DFT results

r2SCAN+rVV10 gives an orthorhombic Sb2Se3(100)/orthorhombic Sr2Nb2O7(010) stack a work of separation per unit area of 0.30 J m-2, a shortest interatomic distance across the interface of 2.85 Å and an interface dipole (ID) of 0.07 eV. r2SCAN+rVV10 predicts that Pd(001) on LaGaO3(100) (orthorhombic perovskite structure) (remark: this method failed a lab check: a work of adhesion's change between two substrates) has an interface separation energy of 1.51 J m-2, an effective work of adhesion min(W_sep, 2γ_metal) of 1.51 J m-2 and a contact angle θ of 106 deg.